We ran GGA-PBEsol on As2 In3 P1 (P3m1) and found that its volumetric mass density is 5.326 g/cm³, its avg. NN distance r<sub>NN</sub> is 2.591 Å, its length of lattice vector a is 4.257 Å, its lattice constant c is 20.87 Å and its ⟨d<sub>NN</sub>⟩ (In site, 4-fold coordination) is 2.608 Å.
We ran rev-vdW-DF2 on O6 Si2 Ti1 (C2) (remark: doubtful) and found that its hole effective mass (harmonic mean over directions) is 2.943 m₀.
We ran PET-OMat-S (machine-learned potential) on Cd1 N2 Si1 (R3m) (remark: without LO-TO splitting) and found that its highest phonon wavenumber at q = 0 (without LO–TO splitting) is 1039 1/cm.
When N2 Ta1 W1 (P4/mmm) is calculated with r²SCAN, the volume per atom is 10.5 A^3/atom.
We ran GGA-PBEsol on Al5 Co4 Nb1 Ti2 (Pm) (-2.25% (100) biaxial strain) and found that its length of lattice vector a is 5.469 Å, its cell parameter along the b axis is 3.593 Å, its lattice constant c is 8.349 Å, its volumetric mass density is 5.922 g/cm³, its avg. NN distance r<sub>NN</sub> is 2.504 Å and its shortest Nb–neighbor distance in the first coordination shell is 2.558 Å.
When Cu2 O2 Pb1 (C2/c) (shear strain of +4.5% between the [100] and [010] directions) is calculated with GGA-PBE, the E<sub>strain</sub> is 1.419 meV per atom and the σ<sub>shear</sub> is 0.681 GPa.
We ran GGA-PBEsol on Ag2 In2 Sn1 (Cm) and found that its shortest In–neighbor distance in the first coordination shell is 2.920 Å and its maximum distance from In to its first-shell neighbors is 3.511 Å.
We ran r²SCAN on a sheet of WTe2 (+0.8% uniaxial strain in its plane, at right angles to a shortest lattice vector) and found that its electron affinity (EA) is 3.52 eV.
We ran r²SCAN on half-Heusler TiCoSb (uniaxial strain ∥ [110]: -1.2%) and found that its volume per atom is 16.6 A^3/atom.
We ran GGA-PBEsol on LaScO3 (P3m1) (on the lattice of LaYO3) and found that its lowest q = 0 optical phonon frequency ν<sub>opt</sub> (minus sign if imaginary) is 115.8 1/cm.
When CrSi2 (P6222) at ambient pressure is measured, the smallest direct gap is 0.67 eV (optical absorption). We ran GW (G0W0 from PBE) on C40 CrSi2 (P6222) (at 1.5 GPa) and found that its calculated direct band gap is 0.708 eV.
When Ag3 In2 Sn2 (C2/m) is calculated with GGA-PBE, the volume per atom is 22.7 A^3/atom.
When Al6 Ta1 Ti1 (Cmmm) (-1.5% (010) biaxial strain) is calculated with PET-OMAD-S (machine-learned potential), the E<sub>strain</sub> is 6.431 meV per atom and the ⟨σ<sub>∥</sub>⟩ (tension positive) is -4.632 GPa.
We ran r²SCAN on ordered Na<sub>0.25</sub>Li<sub>0.75</sub>H<sub>2</sub>N (C2) and found that its volume per atom is 8.9 A^3/atom.
We ran SevenNet-l3i5 (machine-learned potential) on Ge7 Ni7 Pd1 Si1 (Pm) (-0.8% (001) biaxial strain) and found that its volume per atom is 13.8 A^3/atom.
We ran PBE+D3(BJ) on ordered In<sub>0.75</sub>Ga<sub>0.25</sub>Te (P3m1) and found that its calculated direct band gap is 0.203 eV.
We ran rev-vdW-DF2 on P2 Pt1 Se6 Sn1 (C2) (+1% [001] uniaxial strain, lateral dimensions fixed) and found that its hole effective mass (harmonic mean over directions) is 2.149 m₀, its E<sub>strain</sub> is 0.183 meV per atom and its σ (uniaxial, tension positive) is 0.276 GPa.
We ran GFN1-xTB (tight binding) on WS3 (P6/mmm) and found that its volume per atom is 27.6 A^3/atom.
When Co2 Ni1 Pt1 Si4 (Pm) (uniaxial strain ∥ [010]: -1.2%) is calculated with SevenNet-l3i5 (machine-learned potential), the E<sub>strain</sub> is 0.296 meV per atom and the σ (uniaxial, tension positive) is -0.629 GPa.
When Al1 As4 Ga6 Sb3 (R3m) is calculated with PET-OMat-S (machine-learned potential), the bulk elastic modulus is 52 GPa.
We ran GGA-PBE on Ag1 Ni1 (R-3m) (+3% biaxial strain in (11-20), no Poisson relaxation) and found that its total DOS at the Fermi energy is 1.096 states/eV per atom, its ⟨v<sub>F</sub>⟩ is 3.103 10⁵ m/s, its E<sub>strain</sub> is 21.56 meV per atom and its ⟨σ<sub>∥</sub>⟩ (tension positive) is 7.561 GPa.
We ran GGA-PBEsol on a freestanding sheet of Pt1 S2 Se2 Zr1 (ε<sub>biax</sub> = +3.2% in plane) (remark: doubtful) and found that its valence band maximum below the vacuum level is 6.05 eV.
We ran GGA-PBEsol on anatase-type ZrO<sub>2</sub> and found that its E − E<sub>fluorite</sub> is 6.32 meV per atom.
We ran PET-MAD-S 1.6+D3(BJ) (machine-learned potential) on CuPt-ordered In<sub>0.5</sub>Ga<sub>0.5</sub>As and found that its ΔE<sub>f</sub> is -0.38 eV per atom.